the reaction N2H4* → 2 NH2* on Mo(321) precovered with 6.3 I per nm², 1.11 nm² cell
functional: harmonic transition-state theory on RPBE//rev-vdW-DF2
remark: the barrier may be too high, as the path starts above the reactants' lowest state; any barrier to entering the layer is left out
log10 of the reactive sticking coefficient at 300 °C, neglecting site blocking by the layer: -8.9

the reaction CO* → C* + O* on Si-terminated TaSi2(10-12) precovered with 5.9 O per nm², 1.53 nm² cell
functional: harmonic transition-state theory on r²SCAN+rVV10//rev-vdW-DF2
remark: the same calculation in rev-vdW-DF2 missed its lab check on clean surfaces' barriers; the barrier may be too high, as the path starts above the reactants' lowest state; the surface itself rearranges; any barrier to entering the layer is left out
log10 of the reactive sticking coefficient at 300 °C, neglecting site blocking by the layer: -2.2